Calculated properties

Compound; System; Functional; Remark; Trap energy E_T − E_V for the +1/0 transition, with E_V of 4H-SiC [eV]
undercoordinated Si atom with three O neighbours near the interface of 4H-SiC/SiO2 on the polar faces of the 4H-SiC; 4.6 Å inside the amorphous SiO2 layer from interface 1, which it forms with the Si face ((0001)) of 4H-SiC; r2SCAN meta-GGA; "one site in one model; the same calculation in HSE06 missed its lab check"; 1.50